{"formula": "MgPb2", "sg": "P-6m2", "case": "(11-20) surface, 3.5 Å film", "xc": "PBEsol", "surface energy per unit area [J m⁻²]": 0.51}